Calculated properties

C15b MgYNi4, +1% uniaxial strain parallel to [110]
functional: DFT (PBEsol)
D(E) averaged from about 0.2 eV below to about 0.2 eV above EF: 0.860 states/eV per atom
strain energy: 0.656 meV per atom
uniaxial tensile stress (negative in compression): 1.644 GPa

rhombohedral MgSn2Sb2 (R-3m)
functional: PBEsol+SOC
remark: doubtful: it includes the strain energy of another functional's geometry
E_f: -0.12 eV per atom

orthorhombic WMoC (Pca2_1), -0.8% uniaxial strain parallel to [001]
functional: DFT (r2SCAN)
average volume per atom: 12.4 Å³/atom

cubic HfFeCd4 (F-43m), lattice fixed to that of HfFeZn4
functional: DFT (PBEsol)
average nearest-neighbor distance: 2.577 Å
mean distance d_avg of the 6 nearest atoms from the Cd site: 2.441 Å